Calculated properties

rhombohedral CdKN3O6 (R3); r2SCAN+rVV10; magnetic moment per atom 0.00 μB/atom
inverse spinel Fe2NiO4 (P4122); r2SCAN+U; atomic volume 10.4 Å³ per atom